Calculated properties

Crystal	Space group	Case	Theory	Remark	Result
GaIn₂AlP₃Sb	Pm, No. 6	-	HSE06	-	density 4.482 g/cm³; mean distance to the nearest neighbour 2.446 Å; lattice constant a 7.158 Å; lattice constant b 4.139 Å; lattice constant c 7.177 Å; β of the conventional cell 109.5 °
Y₂S₂Se	Immm, No. 71	-	SevenNet-l3i5 (machine-learned potential)	-	bulk modulus 49 GPa
galena (PbS)	Fm-3m, No. 225	iridium on the lead site, 1/16 substitution	r²SCAN-L	doubtful	net spin moment of the cell 0.998 μB
SnLa₂SrO₆	P2₁/c, No. 14	indium on the tin site, 1/4 substitution	r2SCAN	-	net spin moment of the cell 1 μB; largest spin moment on one atom 0.154 μB